{"compound": "the reaction Ti(CH3)Cl3* + SiI3* → Ti(CH3)Cl2* + SiClI3* on Si-terminated C54-TiSi2(111)", "method": "rev-vdW-DF2", "remark": "this method puts whole depositions too far uphill; a pose that displaces a surface atom is lower", "ΔE_r (each adsorbed species calculated separately) [eV]": 1.20}
{"compound": "methylated amorphous SiO2 (a model of SiOCH), with 2.8 Si-CH3 and 1.4 OH per nm²", "system": "reaction O-H* + Si2H6 → O-SiH2(SiH3)* + H2, 1.45 nm² cell", "method": "ωB97M-V//r²SCAN+rVV10", "remark": "not checked against measurements; one patch of a glass that a learned potential made; the slab may have a lower form", "reaction energy with the products still adsorbed, referenced to the separated reactants [eV]": -1.11, "reaction energy to the fully separated products, referenced to the separated reactants [eV]": -1.05, "E_des of the gaseous product [eV]": 0.06}